Simulation summary

hexagonal SnKAs in #186; r2SCAN; energy of formation -0.50 eV/atom
monoclinic NiSrF$_{5}$ in #15; r²SCAN+U; energy of formation -2.90 eV/atom
orthorhombic GdRb$_{2}$Cl$_{5}$ in #63; r²SCAN+rVV10; energy of formation -2.53 eV/atom
monoclinic TlBSe$_{3}$ in #9; r2SCAN; energy of formation -0.30 eV/atom